Simulation summary

With DFT (PBEsol), we obtain for A15 Nb₃Pt (space group Pm-3n) a heat of formation of -0.42 eV atom⁻¹. With SevenNet-l3i5 (machine-learned potential), we obtain for LaCoZn (space group P-62m) a shear modulus (VRH average) of 20.07 GPa, a VRH Young's modulus of 55.16 GPa, an elastic tensor component C11 of 91.85 GPa, an elastic tensor component C12 of 56.00 GPa, an elastic tensor component C13 of 66.01 GPa and an elastic tensor component C33 of 101.8 GPa.